Simulation summary

When an O vacancy with 2 N in place of 2 O beside it near the interface of orthorhombic Hf0.5Zr0.5O2(100) on amorphous SiO2 (0.7 Å into the orthorhombic Hf0.5Zr0.5O2 from interface 1) is calculated with HISS (remark: one site in one model; a metastable level in HSE06; involves a charge at which two N have bonded as N2 or its anion; includes a wider rearrangement of the stack; its depth differs with its charge; the same calculation in HSE06 missed its lab check), the transition level above valence band of orthorhombic Hf0.5Zr0.5O2 (+6/+5) is 2.16 eV.